First-principles data

LDA predicts that Co2 Ir1 Pt1 Si4 [Pm] has a V/N of 12.7 A^3/atom.

PBEsol gives Nb3 Zr1 [Cmmm] ((001) in-plane biaxial strain of -2.4%) a V/N of 18.2 A^3/atom.

PBE predicts that Ge1 O8 Ti2 Zr1 [I-4m2] has a conduction-band effective mass of 1.02 m₀.

PBE+U gives weberite-type Na2CoGaF7 a ΔE_f of -2.84 eV per atom.

LDA predicts that Cl7 Hg4 I1 [Pm] (remark: doubtful) has a lattice parameter a of 8.352 angstrom and an average nearest-neighbor distance at the 9-coordinate Hg site of 3.135 angstrom.

PBE predicts that Cu6 Mo1 Zr1 [Pmm2] has a V/N of 13.7 A^3/atom.

PBEsol predicts that YZrPt4 [F-43m] (at 15 GPa) has a D(E) averaged from about 0.2 eV below to about 0.2 eV above E_F of 0.571 states/eV per atom.

PBEsol predicts that In3Sn2 [Fmmm] has a D(E) averaged from about 0.2 eV below to about 0.2 eV above E_F of 0.508 states/eV per atom.